{"formula": "Fe3Co3Pt2", "sg": "Pmmm", "xc": "WC", "net spin moment [μB/atom]": 1.70}
{"formula": "VNi5Cd2C2", "sg": "P4/mbm", "xc": "PBE", "net spin moment [μB/atom]": 0.04}
{"formula": "cubic double perovskite Sr2MnMoO6", "xc": "LDA+U", "net spin moment [μB/atom]": 0.50}
{"formula": "MnFeNi6", "sg": "P4/mmm, #123", "xc": "LDA", "net spin moment [μB/atom]": 1.08}
{"formula": "C15 EuAl2", "xc": "LDA (VWN)", "net spin moment [μB/atom]": 2.32}
{"formula": "VWN2", "sg": "P4/mmm", "xc": "PBEsol", "net spin moment [μB/atom]": 0.18}
{"formula": "HfZrCrN3", "sg": "P3m1, #156", "xc": "AM05", "net spin moment [μB/atom]": 0.00}
{"formula": "Li2MnCoAs2", "sg": "P-4m2", "case": "+2.4% biaxial strain in the (001) plane", "xc": "PBEsol", "remark": "doubtful", "net spin moment [μB/atom]": 0.23}